| crystal | case | method | remark | average adatom–adatom binding energy per atom of the cluster, isolated-adatom reference (positive = attractive) [eV] | detachment energy of one atom to an isolated adatom [eV] | Eb = (E_slab + n E_atom − E_cluster/slab)/n [eV] | ΔE of fission into supported clusters of size 4 and 2 [eV] | ΔE of fission into supported clusters of size 3 and 3 [eV] |
|---|---|---|---|---|---|---|---|---|
| 6-atom Sb cluster on Si(100)-(2×1):H with one H on each dimer atom | lowest-energy structure found, unreacted with the surface | rev-vdW-DF2 | the same calculation in r2SCAN+rVV10 missed its lab check; rests on an intact structure that is metastable against reacting with the surface | 2.03 | 2.65 | 2.51 | 1.39 | 2.85 |